Computed values

At the optB88-vdW level, BeSe5Zn4 (I-4) (remark: doubtful: it includes the strain energy of another functional's geometry) shows a ΔH_f of -0.7 eV/atom.
According to r²SCAN, AgO2Y2 (I4/mmm) has an atomic volume of 18 Å3/atom.
At the GGA-PBEsol level, Ag2O4U (I4/mmm) shows an incompressibility of 112 GPa.
At the SevenNet-0+D3(BJ) (machine-learned potential) level, CdI3Na (C2/m) shows a ΔH_f of -1.1 eV/atom.
At the HSE06 level, CuPt-ordered AlAs2Ga (ε_biax = +0.75% in the (0001) plane) shows a calculated band-gap energy of 1.6 eV.
According to GGA-PBEsol, Hf3IrRu2 (P4/mmm) has an electrical resistivity at 300 K of 23 μΩ cm.
According to SevenNet-0 (machine-learned potential), Li2PSbZn2 (R3m) has an incompressibility of 41 GPa.
According to GGA-PBEsol, BaCaO4Pd (P2/m) has an atomic volume of 16 Å3/atom.
According to r²SCAN, Co4Cu3Ge2 (P-3m1) (remark: doubtful; without LO-TO splitting) has a highest optical phonon frequency at Γ of 268 1/cm.
At the BLYP level, Ba2FeLaO6 (Fm-3m) (remark: not the ground state) shows a lowest optical phonon frequency at Γ (imaginary shown as negative) of -34.01 1/cm.
According to LDA, Na3AsSe4 (I-43m) has an atomic volume of 23 Å3/atom.
According to PET-OMat-S (machine-learned potential), BIn2N2P (Imm2) has an atomic volume of 15 Å3/atom.
At the PET-OMat-S (machine-learned potential) level, Ag2I6InY (R3) shows a ΔH_f of -0.8 eV/atom.
At the SevenNet-0 (machine-learned potential) level, Ag2S4SiZn (I-4) shows an elastic stiffness c44 of 19.49 GPa, a ν (Hill average) of 0.368, a v_L (polycrystal) of 4.221 km/s, a S-wave velocity of the polycrystalline material of 1.927 km/s and a Debye temperature from elastic wave velocities of 233.1 K.
At the optB88-vdW level, SrIr3B2 (P6/mmm) shows an atomic volume of 14 Å3/atom.
According to GGA-PBEsol, BiO4P (Cmcm) (remark: doubtful: two programs disagree under PBEsol) has a static dielectric constant of 41.